According to ωB97X-D3(BJ), gaseous POF3⁻ (doublet, anion of: phosphoryl fluoride) has a largest fluorine–phosphorus–oxygen bond angle of 111 °.